{"formula": "Na2In2SiS6", "sg": "Cc", "case": "I substituting for S (site 1 of 6), 1 in 24", "xc": "DD-r²SCANH", "calculated widest gap in the density of states around EF [eV]": 2.216, "calculated energy of the lowest unoccupied state relative to the highest occupied state [eV]": 1.700, "net magnetic moment of the simulation cell (spin only) [μ_B]": 0.995, "maximum spin magnetic moment on a single atom [μ_B]": 0.330, "measured": "undoped Na2In2SiS6 (monoclinic, Cc): band gap = 3.27 eV"}